According to MN15, C6H12N2O4 (space group P-1, triclinic) has a strong-absorption onset (α = 10 μm⁻¹) of 7.102 eV, a 589 nm reflectivity of 4.816 %, a refractive index at 589 nm of 1.562, an absorption index k at 589 nm of 0.000, a refractive index at 193 nm of 1.770 and an absorption index k at 193 nm of 0.000.